DFT results

## bare CaO(100) surface, top Ca atom (originally bonded to 5 O) carrying 2 Cl and 2 py (the surface has 2 H on its O atoms; py = pyridine), 1.37 nm² cell
r²SCAN+rVV10 results
remark: a state may be metastable; crowded by its periodic images
Bader net atomic charge (NAC) of Ca: 1.55 e
sum of the Bader charges of the ligands: -1.71 e
outward displacement of the Ca atom: 2.38 angstrom
length of the shortest bond between Ca and a surface atom: 2.16 angstrom
number of bonds anchoring the calcium atom to the surface that remain: 1